First-principles data

amorphous In-Ga mixed oxide with a molar In-to-Ga ratio of 2:1, In atom (bonded to 6 O; 3.77 Å from the defect) at an O vacancy (charge +2; the missing O was bonded to 2 In and 1 Ga; nearest metals Ga at 2.0 Å, In at 2.3 Å, In at 2.5 Å, Ga at 2.7 Å and In at 3.0 Å) by HSE06 on r2SCAN geometries (remark: such values missed their lab check, which had only other elements; a learned potential made the glass) → C_Q (e²qQ/h) of ¹¹⁵In 294 MHz
monolayer of MoS2 with S replaced by F at 2.9 per nm², recoil ejection of MoF from the surface, whole-group outward normal kick of MoF (shared ligands counted), surface bonds 5 Mo-S + 1 F-Mo, Mo depth 1.53 Å below the highest atom, 1.40 nm² cell at 0 K by r2SCAN molecular dynamics (remark: not checked against measurements; it probably has to squeeze past another atom; the threshold for a recoil of one of its atoms alone could be quite different) → E_th for recoil ejection 13.9 eV, ratio of threshold recoil energy to frozen-atom removal energy 1.25
the gas-phase ligand exchange Pt(CH3)2(cod) + TiCl4 → Pt(CH3)(cod)Cl + Ti(CH3)Cl3, cod: 1,5-cyclooctadiene by r2SCAN-D4//ωB97X-D3(BJ) (remark: not checked against measurements) → ΔH‡(298 K) relative to separated reactants on the singlet surface 70.3 kJ mol⁻¹
Al_1 on clean GaAs(110) by transition-state theory on HSE06//r2SCAN+rVV10 with r2SCAN+rVV10's prefactor (remark: the same calculation in r2SCAN+rVV10 missed its lab check on barriers) → adatom hop rate per path along the second-easiest diffusion direction at 25 °C 7.7 s⁻¹, adatom hop rate per path along the second-easiest diffusion direction at 100 °C 1800 s⁻¹, adatom hop rate per path along the second-easiest diffusion direction at 250 °C 890000 s⁻¹, adatom hop rate per path along the second-easiest diffusion direction at 400 °C 2.8e+07 s⁻¹
a-InGaZnO (In:Ga:Zn = 4:1:1), O atom (bonded to 4 In; 2.71 Å from the defect) at two interstitial H from a split H2 (charge 0; as one H on metal and a hydroxyl; the metals nearest to either H are In at 1.8 Å, In at 2.6 Å, In at 2.6 Å, In at 2.6 Å and In at 2.7 Å) by r2SCAN (remark: not checked against measurements; a learned potential made the glass; with the core hole its sign may differ) → ΔE_B(O 1s, initial state) with respect to the pristine-film O average 0.03 eV, initial-state O 1s core-level shift (CLS) from the same atom's binding energy in the pristine structure -0.36 eV
bare cubic TaN(100), recoil ejection of N from the surface, kick 50° from the outward normal at a random open azimuth to the outermost N, which has 5 N-Ta bonds to the surface, 0.77 nm² cell at 0 K by PBEsol on r2SCAN geometries (remark: not checked against measurements) → frozen-geometry removal energy E_rem of neutral N 8.16 eV
cubic elemental silicon in Fd-3m, interstitial Si at the 90° Shockley partial, Burgers vector 1/6⟨112⟩, line along ⟨110⟩, glide plane (111), core structure: glide set, with the single-period reconstruction, one defect per 15.4 Å of line by r2SCAN (remark: this method missed its lab check; may include the metastable core's own relaxation) → dislocation binding energy with the Fermi level at the middle of the band gap, positive if attractive, defect charge +2 in the bulk and 0 at the dislocation core 2.03 eV, dislocation binding energy of the defect with charge 0, positive if attractive 2.15 eV, dislocation binding energy of the defect with charge -1, positive if attractive 2.40 eV
amorphous In-Ga mixed oxide with a molar In-to-Ga ratio of 1:2, O atom (bonded to 1 In and 2 Ga at 1.88 to 2.11 Å), melt-quench model no. 5, without defects by LAK on r2SCAN geometries (remark: such values missed their lab check; a learned potential made the glass) → ¹⁷O C_Q 4.22 MHz
polar orthorhombic (Pca21) Hf0.5Zr0.5O2 with La on 12.5% of the cation sites and compensating vacancies on 3.12% of the O sites, clamped to the polar phase's (001) plane at -2% biaxial strain, in its own lowest orientation, one quasi-random Hf14Zr14La4O62 cell by r2SCAN+rVV10 → mean Bader charge on La atoms 2.15 e, mean Bader charge on Hf atoms 2.72 e, mean Bader charge on Zr atoms 2.67 e, mean Bader charge on O atoms -1.35 e
cyclo[CH(SiI2)CHCHCHCH]/tetragonal MoSi2(110), Mo/Si termination by rev-vdW-DF2 (remark: some starts fell apart, so it may be short-lived) → Bader net charge Q_ads -1.73 e, ΔWF on adsorption, 1.25 nm² per adsorbate 0.24 eV, highest-frequency harmonic mode of the adsorbate 3082 cm⁻¹
CH2 adsorbate on the Rh(111) slab with a pre-existing adlayer of 1.9 Cp rings/nm², supercell area of 1.57 nm² by rev-vdW-DF2 (remark: this method missed its lab check on clean surfaces; the clean surface's cell may differ in width) → shift in adsorption energy vs. the clean surface (positive if weaker) 0.10 eV
GaN(0001), with three F for every four top Ga atoms, after replacing 2.9 N per nm² by 3 F each, reaction N(surface) + 3 HF(g) → 3 F(surface) + NH3(g), 1.05 nm² cell by r2SCAN+rVV10 (remark: not checked against measurements; a rebuilt layer, which a real surface needn't reach; the polar slab has an unscreened field) → mean energy change of the reaction on going from zero to this coverage -3.07 eV, avg. reaction energy, initial coverage 1.9 nm⁻², final coverage as stated -3.13 eV
rutile GeO2 in P42/mnm, W on Ge's site by r2SCAN (remark: the spin is unsure; this charge state isn't settled) → W site-projected magnetic moment inside the PAW augmentation sphere, defect charge +1 0.89 μ_B
tellurobismuthite (dibismuth tritelluride), Nb-on-Bi substitution by r2SCAN+rVV10 → niobium Bader net charge at a total defect charge of +2 1.46 e, niobium Bader net charge at a total defect charge of +1 1.38 e, niobium Bader net charge at a total defect charge of 0 1.25 e, niobium Bader net charge at a total defect charge of -1 1.08 e
bare β-Si3N4(0001), surface Si atom (bonded to 3 N, and to C of the adsorbate; 0.2 Å below the adsorbate-free surface's top heavy atom) beside intact adsorbed AlEt3, coverage 0.67 per nm² by r2SCAN ΔSCF on r2SCAN+rVV10 geometries (remark: its lab check passed, but had no case like this; the surface is metastable, as it has a lower form; at best metastable, as a reacted form is lower) → Si 2p3/2 binding energy (referenced to the vacuum level of the adsorbate-free surface, calibrated to one measured line) 106.24 eV, Si 2p3/2 core-level shift with respect to the substrate line -0.57 eV, Si 2p3/2 CLS in the initial-state approximation, relative to the substrate peak -0.53 eV, final-state (screening) contribution to the Si 2p3/2 binding energy shift from the substrate line -0.04 eV
a-InGaZnO (In:Ga:Zn = 3:1:1), Ga atom (neighbours O at 1.86, 1.96, 1.97 and 2.31 Å; H at 1.55 Å; nearest metal Zn at 2.84 Å; 1.55 Å from the defect) at an O vacancy holding two H (charge 0; as two H on metals; the missing O was bonded to 1 In and 2 Ga; nearest metals Ga at 2.0 Å, Ga at 2.2 Å, In at 2.7 Å, In at 3.4 Å and In at 3.6 Å) by LAK on r2SCAN geometries (remark: such values missed their lab check; a learned potential made the glass) → NQCC C_Q for Ga-71 -35.4 MHz, EFG asymmetry parameter η 0.35